Relaxed structures from a DFT study of the reaction H2(g) + CH3* → H* + CH4(g) (exchange with a surface group; the molecule's H atom bonds to the surface group's C atom, and the rest of the molecule stays on the surface) at a surface Al atom on otherwise clean AlAs(110)

They can include metastable forms and reference structures, such as a clean host or a free molecule. Learned potentials proposed many of the starting structures, and made any amorphous part.

A slab (Al30As30CH18), relaxed in r2SCAN+rVV10 with the first 24 atoms held:
79
Lattice="12.0183 0 0 0 11.331 0 0 0 27.5" pbc="T T F"
H 0 0.912 6
H 4.006 0.912 6
H 8.012 0.912 6
H 2.003 3.366 6.041
H 6.009 3.366 6.041
H 10.015 3.366 6.041
H 0 6.578 6
H 4.006 6.578 6
H 8.012 6.578 6
H 2.003 9.031 6.041
H 6.009 9.031 6.041
H 10.015 9.031 6.041
Al 0 0 7.29
Al 4.006 0 7.29
Al 8.012 0 7.29
As 2.003 4.249 7.29
As 6.009 4.249 7.29
As 10.015 4.249 7.29
Al 0 5.665 7.29
Al 4.006 5.665 7.29
Al 8.012 5.665 7.29
As 2.003 9.915 7.29
As 6.009 9.915 7.29
As 10.015 9.915 7.29
As -0.001 1.346 9.319
As 4.009 1.345 9.319
As 8.01 1.35 9.313
Al 2.006 2.756 9.254
Al 6.008 2.766 9.269
Al 10.013 2.762 9.269
As 0.002 7.02 9.31
As 4.008 7.001 9.331
As 8.011 7.009 9.321
Al 2.014 8.426 9.269
Al 6.005 8.422 9.265
Al 10.01 8.425 9.262
As 2.007 4.18 11.263
As 6.009 4.159 11.297
As 10.012 4.163 11.3
Al 4.024 5.6 11.336
Al 8.005 5.591 11.304
Al 12.01 5.591 11.277
As 2.007 9.813 11.307
As 6.016 9.815 11.298
As 10.006 9.825 11.289
Al 0 11.238 11.285
Al 4.014 11.24 11.287
Al 8.008 11.259 11.285
Al 2.017 2.725 13.242
As 4.032 1.354 13.293
As 8.002 1.376 13.279
As 12.009 1.355 13.29
As 8.001 7.006 13.317
As 12.015 7.059 13.265
Al 6.009 2.829 13.393
Al 10.009 2.786 13.371
As 4.015 6.969 13.36
Al 2.054 8.436 13.389
Al 5.983 8.434 13.372
Al 9.987 8.452 13.359
Al 11.855 5.254 14.829
Al 4.008 10.834 14.843
Al 12.014 10.826 14.827
Al 8.004 10.863 14.826
Al 7.973 5.193 14.94
As 2.041 4.277 15.17
Al 4.207 5.618 15.442
As 6.017 3.967 15.528
As 9.988 3.977 15.537
As 1.997 9.684 15.516
As 6.017 9.684 15.503
As 10.002 9.678 15.495
H 1.826 3.319 16.316
H 8.135 6.983 16.666
H 7.764 6.424 17.007
C 4.046 6.613 17.116
H 3.206 7.313 17.106
H 4.951 7.191 17.325
H 3.899 5.918 17.948

A slab (Al30As30CH18), relaxed in r2SCAN+rVV10 with the first 24 atoms held:
79
Lattice="12.0183 0 0 0 11.331 0 0 0 27.5" pbc="T T F"
H 0 0.912 6
H 4.006 0.912 6
H 8.012 0.912 6
H 2.003 3.366 6.041
H 6.009 3.366 6.041
H 10.015 3.366 6.041
H 0 6.578 6
H 4.006 6.578 6
H 8.012 6.578 6
H 2.003 9.031 6.041
H 6.009 9.031 6.041
H 10.015 9.031 6.041
Al 0 0 7.29
Al 4.006 0 7.29
Al 8.012 0 7.29
As 2.003 4.249 7.29
As 6.009 4.249 7.29
As 10.015 4.249 7.29
Al 0 5.665 7.29
Al 4.006 5.665 7.29
Al 8.012 5.665 7.29
As 2.003 9.915 7.29
As 6.009 9.915 7.29
As 10.015 9.915 7.29
As 0 1.345 9.319
As 4.007 1.344 9.319
As 8.01 1.351 9.312
Al 2.005 2.756 9.254
Al 6.007 2.766 9.269
Al 10.014 2.761 9.268
As 0.001 7.02 9.31
As 4.008 7.002 9.331
As 8.011 7.008 9.32
Al 2.014 8.425 9.269
Al 6.006 8.423 9.265
Al 10.009 8.424 9.262
As 2.007 4.181 11.262
As 6.009 4.159 11.297
As 10.012 4.162 11.3
Al 4.024 5.6 11.335
Al 8.005 5.59 11.302
Al 12.009 5.59 11.276
As 2.007 9.813 11.308
As 6.016 9.815 11.297
As 10.005 9.825 11.288
Al -0.001 11.236 11.285
Al 4.013 11.24 11.288
Al 8.007 11.259 11.285
Al 2.015 2.722 13.238
As 4.032 1.356 13.292
As 8.001 1.377 13.279
As 12.007 1.353 13.29
As 8.001 7.006 13.314
As 12.014 7.058 13.264
Al 6.009 2.832 13.394
Al 10.008 2.786 13.37
As 4.015 6.968 13.359
Al 2.055 8.435 13.39
Al 5.983 8.434 13.371
Al 9.986 8.452 13.357
Al 11.853 5.252 14.827
Al 4.008 10.834 14.84
Al 12.015 10.824 14.827
Al 8.006 10.861 14.825
Al 7.974 5.199 14.945
As 2.039 4.275 15.166
Al 4.199 5.618 15.442
As 6.017 3.973 15.529
As 9.987 3.976 15.538
As 1.999 9.684 15.517
As 6.018 9.686 15.501
As 10.003 9.677 15.495
H 1.824 3.314 16.311
H 8.211 6.91 16.662
H 7.688 6.446 16.944
C 4.025 6.615 17.113
H 3.129 7.24 17.133
H 4.883 7.272 17.278
H 3.975 5.92 17.957

A slab (Al30As30H14), relaxed in r2SCAN+rVV10 with the first 24 atoms held:
74
Lattice="12.0183 0 0 0 11.331 0 0 0 27.5" pbc="T T F"
H 0 0.912 6
H 4.006 0.912 6
H 8.012 0.912 6
H 2.003 3.366 6.041
H 6.009 3.366 6.041
H 10.015 3.366 6.041
H 0 6.578 6
H 4.006 6.578 6
H 8.012 6.578 6
H 2.003 9.031 6.041
H 6.009 9.031 6.041
H 10.015 9.031 6.041
Al 0 0 7.29
Al 4.006 0 7.29
Al 8.012 0 7.29
As 2.003 4.249 7.29
As 6.009 4.249 7.29
As 10.015 4.249 7.29
Al 0 5.665 7.29
Al 4.006 5.665 7.29
Al 8.012 5.665 7.29
As 2.003 9.915 7.29
As 6.009 9.915 7.29
As 10.015 9.915 7.29
Al 2.003 2.751 9.249
As -0.001 1.342 9.32
As 4.007 1.342 9.32
As 8.012 1.352 9.314
Al 6.009 2.763 9.271
Al 10.015 2.764 9.271
As 4.01 7.019 9.314
As 8.012 6.998 9.327
As 12.014 7.019 9.313
Al 2.003 8.426 9.269
Al 6.022 8.427 9.266
Al 10.002 8.426 9.266
As 2.003 4.184 11.256
As 6.017 4.154 11.303
As 10.008 4.154 11.303
Al 4.029 5.587 11.28
Al 8.012 5.597 11.331
Al 11.995 5.587 11.28
As 2.003 9.812 11.309
As 6.022 9.823 11.295
As 10.003 9.823 11.295
Al 4.014 11.238 11.29
Al 12.01 11.238 11.29
Al 8.012 11.27 11.294
Al 2.003 2.694 13.208
As 4.035 1.355 13.295
As 8.012 1.374 13.305
As 11.989 1.355 13.295
As 8.012 6.949 13.348
As 4.03 7.044 13.275
As 11.994 7.044 13.275
Al 6.025 2.824 13.405
Al 9.999 2.824 13.405
Al 2.003 8.444 13.393
Al 6.075 8.442 13.367
Al 9.949 8.442 13.367
Al 4.017 10.821 14.832
Al 12.007 10.821 14.832
Al 4.255 5.261 14.864
Al 11.77 5.26 14.864
Al 8.012 10.848 14.852
As 2.003 4.293 15.146
Al 8.013 5.525 15.402
As 2.003 9.675 15.516
As 6.014 9.664 15.508
As 10.01 9.665 15.509
As 6.065 3.96 15.569
As 9.96 3.96 15.569
H 2.002 3.331 16.303
H 8.013 6.501 16.653
